lanthanum lutetium oxide (LaLuO₃) [R3c]
functional: PBEsol, at the ground state's structure
Ce(III) 5d level depth below E_C (est.): 0.32 eV